With HSE06@PBE, we obtain for the (110) facet of 3C-silicon carbide (F4̄3m) (6.2 Å film, hydrogen-capped) an electron affinity (EA) of 2.33 eV.
With LDA, we obtain for a nanosheet of ZrSn₂S₆ (C2/m) (1 layer) an electron affinity (EA) of 5.95 eV.
With PBEsol, we obtain for the (100) facet of sodium orthovanadate (Na₃VO₄) (I4̄2m) (7.5 Å film) an electron affinity (EA) of 3.35 eV.
Calculations on the (112̄0) facet of ordered Mg₀.₂Zn₀.₈S (R3m) (3.9 Å film) with PBE yield an electron affinity (EA) of 3.24 eV.